Calculated properties

At the LDA on r²SCAN+rVV10 geometries level, a freestanding (001)-oriented ZrO2 thin film 6 cation layers thick, cut from the ferroelectric orthorhombic Pca2_1 phase (1×2 slab, polar direction c, coverage of 2 OH⁻ (positive face) and 2 H⁺ (negative face) per 53 Å² cell, 1 substitutional Hf per cell on the Zr sublattice in the positive face's first cation plane) (remark: not checked against measurements) shows a solution energy (taking up monoclinic HfO2 and giving off monoclinic ZrO2) of 0.030 eV per Hf.